{"formula": "H-saturated Si(100)-2×1 (two H per dimer, one on each Si)", "case": "reaction Si-H* + Si2Cl6 → Si-Cl* + SiH(SiCl3)Cl2 (ligand's swap with surface hydrogen; SiCl3 = trichlorosilyl), 1.18 nm² cell", "xc": "transition-state theory on HSE06-D3(BJ)//r2SCAN+rVV10", "remark": "not checked against measurements", "log10(r/s⁻¹) per free site from the gas at 1 Torr and 100 °C": -11.5, "log10(r/s⁻¹) per free site from the gas at 1 Torr and 200 °C": -9.0, "log10(r/s⁻¹) per free site from the gas at 1 Torr and 300 °C": -7.3, "log10(r/s⁻¹) per free site from the gas at 1 Torr and 400 °C": -6.1, "log10 surface reaction rate constant (s⁻¹, from the adsorbed state, 100 °C)": -7.7, "log10 surface reaction rate constant (s⁻¹, from the adsorbed state, 200 °C)": -3.3}
{"formula": "geminal-silanol-terminated α-quartz SiO₂(0001) (9.7 OH nm⁻²)", "case": "etch step (*O)2SiF2 + CHF3(g) → (*O)SiF3 + *OCHF2 (CHF3 breaking the Si-O back bond), 1.44 nm² cell", "xc": "transition-state theory on RPBE//r2SCAN+rVV10", "remark": "r2SCAN+rVV10 missed its lab check on barriers", "log10(r/s⁻¹) for barrier crossing per vacant site from the gas at 1 Torr and 25 °C": -64.2, "log10(r/s⁻¹) for barrier crossing per vacant site from the gas at 1 Torr and 250 °C": -36.6, "log10(r/s⁻¹) for barrier crossing per vacant site from the gas at 1 Torr and 600 °C": -21.6}
{"formula": "β-phase Si₃N₄(0001) with surface group densities of 6.0 nm⁻² (NH₂) and 6.0 nm⁻² (NH)", "case": "reaction N-MoCl4* + NH3 → N-MoCl3(NH2)* + HCl (co-reactant's ligand exchange; following N-H* + MoCl5 → N-MoCl4* + HCl; the grafted Mo is bonded to one N of the surface; one surface proton has also moved), 1.50 nm² cell", "xc": "transition-state theory on HSE06-D3(BJ)//r2SCAN+rVV10", "remark": "r2SCAN+rVV10 missed its lab check on barriers; the products lie above the transition state", "log10(rate/s⁻¹) per free site from the gas at 1 Torr, 100 °C": -3.0, "log10(rate/s⁻¹) per free site from the gas at 1 Torr, 200 °C": -1.7, "log10(rate/s⁻¹) per free site from the gas at 1 Torr, 300 °C": -0.8, "log10(rate/s⁻¹) per free site from the gas at 1 Torr, 400 °C": -0.1, "log10 k_ads→TS (k in s⁻¹) at 100 °C": -2.7, "log10 k_ads→TS (k in s⁻¹) at 200 °C": 0.8}
{"formula": "otherwise clean InP(001)-2×4 with mixed dimers", "case": "reaction AsH3(g) + Cl* → AsH2* + HCl(g) (exchange with a surface group; the molecule's H atom bonds to the surface group's Cl atom, and the rest of the molecule stays on the surface) at a surface In atom, a neighbouring P bears H, 2.77 nm² cell", "xc": "transition-state theory on HSE06-D3(BJ)//r2SCAN+rVV10", "remark": "not checked against measurements; the barrier may be largely the molecule's release from another site; the products lie above the transition state", "log10(rate/s⁻¹) per free site from the gas at 1 Torr, 400 °C": 0.6, "log10(rate/s⁻¹) per free site from the gas at 1 Torr, 550 °C": 0.9, "log10(rate/s⁻¹) per free site from the gas at 1 Torr, 700 °C": 1.2, "log10 k_ads→TS (k in s⁻¹) at 400 °C": 5.8, "log10 k_ads→TS (k in s⁻¹) at 550 °C": 6.8, "log10 k_ads→TS (k in s⁻¹) at 700 °C": 7.5}
{"formula": "otherwise H-covered 4H-SiC(112̄0)", "case": "reaction H2(g) + Cl* → H* + HCl(g) (exchange with a surface group; the two bonds swap partners) at a surface Si atom, a neighbouring C bears H, 1.07 nm² cell", "xc": "transition-state theory on RPBE//r2SCAN+rVV10", "remark": "not checked against measurements", "log10(rate/s⁻¹) per free site from the gas at 1 Torr, 1100 °C": -4.4, "log10(rate/s⁻¹) per free site from the gas at 1 Torr, 1350 °C": -3.0, "log10(rate/s⁻¹) per free site from the gas at 1 Torr, 1600 °C": -2.0}
{"formula": "Si₀.₅Ge₀.₅(100)-(2×1) with its dimer atoms each bearing one H", "case": "etch step (*Ge)2(*SiH)GeH + HF(g) → (*Ge)2(*SiH)GeF + H2(g) (HF replacing H), 1.22 nm² cell", "xc": "transition-state theory on ωB97M-V//r2SCAN+rVV10", "remark": "r2SCAN+rVV10 missed its lab check on barriers; a lower path may exist; one random arrangement of the alloy", "log10(rate/s⁻¹) per free site, from the gas at 1 Torr and 25 °C": -20.4, "log10(rate/s⁻¹) per free site, from the gas at 1 Torr and 250 °C": -10.0, "log10(rate/s⁻¹) per free site, from the gas at 1 Torr and 600 °C": -4.4, "log10 k_ads→TS (s⁻¹) at 25 °C, adsorbed state as reactant": -14.6, "log10 k_ads→TS (s⁻¹) at 250 °C, adsorbed state as reactant": -3.0}
{"formula": "hydrogen-passivated germanium (110) surface", "case": "reaction Ge2H6(g) + H* → GeH3* + GeH4(g) (exchange with a surface group; the molecule's Ge atom gives one of its own H atoms to the leaving group, and takes the surface's) at a surface Ge atom, 1.36 nm² cell", "xc": "transition-state theory on r2SCAN+rVV10", "remark": "not checked against measurements", "log10(rate/s⁻¹) per free site from the gas at 1 Torr, 300 °C": -8.3, "log10(rate/s⁻¹) per free site from the gas at 1 Torr, 400 °C": -6.5, "log10(rate/s⁻¹) per free site from the gas at 1 Torr, 500 °C": -5.2, "log10 k_ads→TS (k in s⁻¹) at 300 °C": 0.4, "log10 k_ads→TS (k in s⁻¹) at 400 °C": 2.3, "log10 k_ads→TS (k in s⁻¹) at 500 °C": 3.7}
{"formula": "amorphous InGaZnO4 with 6.9 OH per nm²", "case": "reaction O-ZrCl3* + H2O → O-ZrCl2(OH)* + HCl (co-reactant's ligand exchange; following O-H* + ZrCl4 → O-ZrCl3* + HCl; the grafted Zr is bonded to one O and one OH of the surface), 1.16 nm² cell", "xc": "transition-state theory on ωB97M-V//r2SCAN+rVV10", "remark": "r2SCAN+rVV10 missed its lab check on barriers; a higher saddle may lie on the way; one patch of a glass that a learned potential made; other bonds change too; the products lie above the transition state; the reference surface relaxed to a lower form", "log10(rate/s⁻¹) per free site from the gas at 1 Torr, 200 °C": 1.3, "log10(rate/s⁻¹) per free site from the gas at 1 Torr, 300 °C": 1.7, "log10(rate/s⁻¹) per free site from the gas at 1 Torr, 400 °C": 2.0, "log10 k_ads→TS (k in s⁻¹) at 100 °C": 0.8, "log10 k_ads→TS (k in s⁻¹) at 200 °C": 3.5, "log10 k_ads→TS (k in s⁻¹) at 300 °C": 5.3}